non-crystalline In–Ga–Zn oxide with [In]:[Ga]:[Zn] = 3:1:1, O atom (of a hydroxyl; neighbours In at 2.18 Å (which has 6 O), In at 2.23 Å (5 O), In at 2.32 Å (5 O); H at 0.998 Å; 1.0 Å from the defect) at interstitial H (charge +1; as a hydroxyl; nearest metals In at 2.6 Å, Ga at 2.7 Å, In at 2.7 Å, In at 2.9 Å and In at 3.0 Å), broadened by 1 eV, energy scale aligned to the experimental peak of ZnO | r2SCAN with a full core hole (remark: such values missed their lab check; a learned potential made the glass) | E_onset (O K-edge, σ = 0.25 Mb) 533.23 eV | centre of gravity of the oxygen K-edge X-ray absorption spectrum over 528–548 eV 539.50 eV | energy of the 1st of 3 peaks in the oxygen K-edge X-ray absorption spectrum 534.4 eV | E_peak (O K-edge XAS, 2nd of 3 peaks) 537.9 eV | O K-edge absorption peak energy (3rd of 3 peaks) 539.6 eV
amorphous In-Ga-O with In:Ga = 1:2, O atom (neighbours Ga at 1.89 Å (which has 5 O), In at 2.11 Å (5 O), In at 2.14 Å (5 O), In at 2.36 Å (6 O)), pristine structure from quench run 4, 1 eV line broadening, absolute energy scale set by the measured peak of ZnO | LAK with a full core hole on r2SCAN geometries (remark: such values missed their lab check; a learned potential made the glass) | E_onset (O K-edge, σ = 0.25 Mb) 531.79 eV | centre of gravity of the oxygen K-edge X-ray absorption spectrum over 528–548 eV 538.78 eV | energy of the 1st of 3 peaks in the oxygen K-edge X-ray absorption spectrum 533.3 eV | E_peak (O K-edge XAS, 2nd of 3 peaks) 540.7 eV | O K-edge absorption peak energy (3rd of 3 peaks) 545.1 eV
amorphous Ga-Zn-O with Ga:Zn = 1:2, O atom (neighbours Zn at 1.95 Å (which has 4 O), Zn at 1.95 Å (4 O), Zn at 1.99 Å (3 O), Zn at 2.06 Å (4 O); 2.98 Å from the defect) at an O vacancy (charge 0; the missing O was bonded to 1 Ga and 2 Zn; nearest metals Zn at 1.3 Å, Ga at 1.6 Å, Zn at 1.7 Å, Zn at 3.4 Å and Ga at 3.5 Å), broadened by 1 eV, energy scale aligned to the experimental peak of ZnO | r2SCAN with a full core hole (remark: such values missed their lab check; a learned potential made the glass) | E_onset (O K-edge, σ = 0.25 Mb) 531.81 eV | centre of gravity of the oxygen K-edge X-ray absorption spectrum over 528–548 eV 538.88 eV | energy of the 1st of 3 peaks in the oxygen K-edge X-ray absorption spectrum 534.1 eV | E_peak (O K-edge XAS, 2nd of 3 peaks) 537.3 eV | O K-edge absorption peak energy (3rd of 3 peaks) 539.4 eV
amorphous In-Zn-O with In:Zn = 5:1, O atom (neighbours Zn at 2.11 Å (which has 5 O), In at 2.14 Å (6 O), In at 2.16 Å (5 O), In at 2.23 Å (6 O)), pristine structure from quench run 6, 1 eV line broadening, absolute energy scale set by the measured peak of ZnO | r2SCAN with a full core hole (remark: such values missed their lab check; a learned potential made the glass) | E_onset (O K-edge, σ = 0.25 Mb) 531.51 eV | centre of gravity of the oxygen K-edge X-ray absorption spectrum over 528–548 eV 538.18 eV | energy of the 1st of 3 peaks in the oxygen K-edge X-ray absorption spectrum 533.5 eV | E_peak (O K-edge XAS, 2nd of 3 peaks) 537.9 eV | O K-edge absorption peak energy (3rd of 3 peaks) 543.4 eV
a-InGaZnO4 (cooling rate 270 K/ps), O atom (of a hydroxyl; neighbours Zn at 2.09 Å (which has 4 O), In at 2.28 Å (6 O), In at 2.52 Å (6 O); H at 0.977 Å; 0.98 Å from the defect) at interstitial H (charge +1; as a hydroxyl; nearest metals Zn at 2.4 Å, Zn at 2.6 Å, In at 2.7 Å, Ga at 3.0 Å and In at 3.0 Å), broadened by 1 eV, energy scale aligned to the experimental peak of ZnO | LAK with a full core hole on r2SCAN geometries (remark: such values missed their lab check; a learned potential made the glass; includes a lasting rearrangement of the glass) | E_onset (O K-edge, σ = 0.25 Mb) 532.76 eV | centre of gravity of the oxygen K-edge X-ray absorption spectrum over 528–548 eV 538.93 eV | energy of the 1st of 3 peaks in the oxygen K-edge X-ray absorption spectrum 535.8 eV | E_peak (O K-edge XAS, 2nd of 3 peaks) 538.8 eV | O K-edge absorption peak energy (3rd of 3 peaks) 544.9 eV
non-crystalline In–Ga–Zn oxide with [In]:[Ga]:[Zn] = 2:3:1, O atom (of a hydroxyl; neighbours Ga at 1.88 Å (which has 4 O), In at 2.22 Å (5 O); H at 0.978 Å; 0.98 Å from the defect) at interstitial H (charge +1; as a hydroxyl; nearest metals Ga at 2.3 Å, Zn at 2.5 Å, In at 2.6 Å, Ga at 3.0 Å and In at 3.2 Å), broadened by 1 eV, energy scale aligned to the experimental peak of ZnO | LAK with a full core hole on r2SCAN geometries (remark: such values missed their lab check; a learned potential made the glass) | E_onset (O K-edge, σ = 0.25 Mb) 533.79 eV | centre of gravity of the oxygen K-edge X-ray absorption spectrum over 528–548 eV 539.13 eV | energy of the 1st of 2 peaks in the oxygen K-edge X-ray absorption spectrum 536.6 eV | E_peak (O K-edge XAS, 2nd of 2 peaks) 546.2 eV
amorphous In-Ga-Zn oxide (In:Ga:Zn = 3:1:2), O atom (neighbours Ga at 1.81 Å (which has 4 O), Zn at 2.00 Å (4 O), In at 2.22 Å (6 O)), defect-free, quenched sample 5, 1 eV broadening, energy scale calibrated to ZnO's measured peak | LAK with a full core hole on r2SCAN geometries (remark: such values missed their lab check; a learned potential made the glass) | E_onset (O K-edge, σ = 0.25 Mb) 531.66 eV | centre of gravity of the oxygen K-edge X-ray absorption spectrum over 528–548 eV 538.70 eV | energy of the 1st of 4 peaks in the oxygen K-edge X-ray absorption spectrum 533.2 eV | E_peak (O K-edge XAS, 2nd of 4 peaks) 535.3 eV | O K-edge absorption peak energy (3rd of 4 peaks) 537.7 eV | O K-edge XANES peak energy (peak 4 of 4) 546.5 eV
amorphous Ga-Zn-O with Ga:Zn = 5:1, O atom (of a hydroxyl; neighbours Ga at 1.91 Å (which has 5 O), Ga at 1.91 Å (6 O); H at 0.971 Å; 0.97 Å from the defect) at interstitial H (charge +1; as a hydroxyl; nearest metals Ga at 2.3 Å, Ga at 2.4 Å, Ga at 2.7 Å, Ga at 2.9 Å and Ga at 3.1 Å), broadened by 1 eV, energy scale aligned to the experimental peak of ZnO | LAK with a full core hole on r2SCAN geometries (remark: such values missed their lab check; a learned potential made the glass) | E_onset (O K-edge, σ = 0.25 Mb) 534.32 eV | centre of gravity of the oxygen K-edge X-ray absorption spectrum over 528–548 eV 539.80 eV | energy of the 1st of 2 peaks in the oxygen K-edge X-ray absorption spectrum 536.3 eV | E_peak (O K-edge XAS, 2nd of 2 peaks) 540.8 eV
amorphous In-Zn-O with In:Zn = 1:2, O atom (neighbours Zn at 1.97 Å (which has 4 O), Zn at 2.07 Å (5 O), In at 2.08 Å (5 O), In at 2.29 Å (5 O); 2.93 Å from the defect) at an O vacancy (charge 0; the missing O was bonded to 1 In and 3 Zn; nearest metals Zn at 1.7 Å, Zn at 1.8 Å, In at 2.2 Å, Zn at 2.7 Å and In at 3.0 Å), broadened by 1 eV, energy scale aligned to the experimental peak of ZnO | LAK with a full core hole on r2SCAN geometries (remark: such values missed their lab check; a learned potential made the glass; it may ionize in a larger cell; includes a lasting rearrangement of the glass) | E_onset (O K-edge, σ = 0.25 Mb) 530.84 eV | centre of gravity of the oxygen K-edge X-ray absorption spectrum over 528–548 eV 538.21 eV | energy of the 1st of 2 peaks in the oxygen K-edge X-ray absorption spectrum 532.1 eV | E_peak (O K-edge XAS, 2nd of 2 peaks) 537.4 eV
amorphous In-Zn-O with In:Zn = 1:5, O atom (neighbours Zn at 1.98 Å (which has 4 O), Zn at 2.05 Å (4 O), Zn at 2.05 Å (4 O), In at 2.22 Å (5 O); 2.46 Å from the defect) at an O vacancy (charge +2; the missing O was bonded to 1 In and 3 Zn; nearest metals Zn at 2.2 Å, In at 2.3 Å, Zn at 2.3 Å, Zn at 2.5 Å and Zn at 3.3 Å), broadened by 1 eV, energy scale aligned to the experimental peak of ZnO | r2SCAN with half a core hole (remark: such values missed their lab check; a learned potential made the glass) | E_onset (O K-edge, σ = 0.25 Mb) 531.54 eV | centre of gravity of the oxygen K-edge X-ray absorption spectrum over 528–548 eV 538.31 eV | O K-edge absorption peak energy (single peak) 535.5 eV
amorphous Ga2O3 (a-Ga2O3), O atom (neighbours Ga at 1.84 Å (which has 4 O), Ga at 1.88 Å (5 O), Ga at 1.95 Å (6 O)), pristine structure from quench run 6, 1 eV line broadening, absolute energy scale set by the measured peak of ZnO | r2SCAN with half a core hole (remark: such values missed their lab check; a learned potential made the glass) | E_onset (O K-edge, σ = 0.25 Mb) 533.13 eV | centre of gravity of the oxygen K-edge X-ray absorption spectrum over 528–548 eV 539.46 eV | energy of the 1st of 2 peaks in the oxygen K-edge X-ray absorption spectrum 534.9 eV | E_peak (O K-edge XAS, 2nd of 2 peaks) 539.2 eV
non-crystalline In–Ga–Zn oxide with [In]:[Ga]:[Zn] = 1:4:1, O atom (of a hydroxyl; neighbours Ga at 1.84 Å (which has 4 O), Zn at 2.05 Å (4 O); H at 0.981 Å; 0.98 Å from the defect) at interstitial H (charge +1; as a hydroxyl; nearest metals Ga at 2.4 Å, Zn at 2.5 Å, Ga at 3.1 Å, Ga at 3.2 Å and Ga at 3.3 Å), broadened by 1 eV, energy scale aligned to the experimental peak of ZnO | r2SCAN with half a core hole (remark: such values missed their lab check; a learned potential made the glass; includes a lasting rearrangement of the glass) | E_onset (O K-edge, σ = 0.25 Mb) 534.14 eV | centre of gravity of the oxygen K-edge X-ray absorption spectrum over 528–548 eV 540.31 eV | energy of the 1st of 2 peaks in the oxygen K-edge X-ray absorption spectrum 538.4 eV | E_peak (O K-edge XAS, 2nd of 2 peaks) 540.1 eV
amorphous In-Ga-O with In:Ga = 1:5, O atom (neighbours Ga at 1.84 Å (which has 4 O), Ga at 1.90 Å (5 O), Ga at 1.98 Å (6 O)), pristine structure from quench run 1, 1 eV line broadening, absolute energy scale set by the measured peak of ZnO | r2SCAN with half a core hole (remark: such values missed their lab check; a learned potential made the glass) | E_onset (O K-edge, σ = 0.25 Mb) 532.61 eV | centre of gravity of the oxygen K-edge X-ray absorption spectrum over 528–548 eV 539.60 eV | energy of the 1st of 3 peaks in the oxygen K-edge X-ray absorption spectrum 535.2 eV | E_peak (O K-edge XAS, 2nd of 3 peaks) 539.5 eV | O K-edge absorption peak energy (3rd of 3 peaks) 541.8 eV
amorphous In-Ga-O with In:Ga = 2:1, O atom (neighbours In at 2.12 Å (which has 5 O), In at 2.13 Å (5 O), Ga at 2.20 Å (5 O), In at 2.38 Å (6 O); 2.22 Å from the defect) at an O vacancy (charge +2; the missing O was bonded to 4 In; nearest metals In at 2.2 Å, In at 2.3 Å, In at 2.3 Å, In at 2.5 Å and In at 3.6 Å), broadened by 1 eV, energy scale aligned to the experimental peak of ZnO | LAK with a full core hole on r2SCAN geometries (remark: such values missed their lab check; a learned potential made the glass) | E_onset (O K-edge, σ = 0.25 Mb) 531.28 eV | centre of gravity of the oxygen K-edge X-ray absorption spectrum over 528–548 eV 538.04 eV | energy of the 1st of 4 peaks in the oxygen K-edge X-ray absorption spectrum 532.8 eV | E_peak (O K-edge XAS, 2nd of 4 peaks) 534.4 eV | O K-edge absorption peak energy (3rd of 4 peaks) 538.3 eV | O K-edge XANES peak energy (peak 4 of 4) 544.2 eV
amorphous Ga-Zn-O with Ga:Zn = 1:5, O atom (neighbours Ga at 1.86 Å (which has 4 O), Zn at 2.00 Å (4 O), Zn at 2.01 Å (4 O), Zn at 2.16 Å (4 O)), pristine structure from quench run 3, 1 eV line broadening, absolute energy scale set by the measured peak of ZnO | r2SCAN with a full core hole (remark: such values missed their lab check; a learned potential made the glass) | E_onset (O K-edge, σ = 0.25 Mb) 532.03 eV | centre of gravity of the oxygen K-edge X-ray absorption spectrum over 528–548 eV 538.67 eV | energy of the 1st of 3 peaks in the oxygen K-edge X-ray absorption spectrum 533.7 eV | E_peak (O K-edge XAS, 2nd of 3 peaks) 537.4 eV | O K-edge absorption peak energy (3rd of 3 peaks) 542.9 eV
amorphous In2O3 (a-In2O3), O atom (neighbours In at 2.10 Å (which has 5 O), In at 2.20 Å (5 O), In at 2.22 Å (6 O), In at 2.23 Å (6 O)), pristine structure from quench run 7, 1 eV line broadening, absolute energy scale set by the measured peak of ZnO | LAK with a full core hole on r2SCAN geometries (remark: such values missed their lab check; a learned potential made the glass) | E_onset (O K-edge, σ = 0.25 Mb) 531.46 eV | centre of gravity of the oxygen K-edge X-ray absorption spectrum over 528–548 eV 538.35 eV | energy of the 1st of 4 peaks in the oxygen K-edge X-ray absorption spectrum 533.2 eV | E_peak (O K-edge XAS, 2nd of 4 peaks) 537.0 eV | O K-edge absorption peak energy (3rd of 4 peaks) 540.8 eV | O K-edge XANES peak energy (peak 4 of 4) 543.1 eV